Computed values

formula	space group	system	method	remark	result
SrTeF6	C2/m	(100) surface, 4.5 Å film	r2SCAN meta-GGA	-	theoretical energy gap 4.25 eV
Ca2GeS4	Fddd	-	DFT (PBEsol)	-	hole eff. mass (directional harmonic avg.) 0.842 m0
Cu2ZnGeTe4	I-42m	-	HSE06 hybrid DFT	doubtful: it includes the strain energy of another functional's geometry	heat of formation -0.30 eV per atom
Ti$_3$Te$_5$	P$\bar{1}$	-	DFT (PBEsol)	-	N(E) within ~0.4 eV of E$_F$ 0.658 states/eV per atom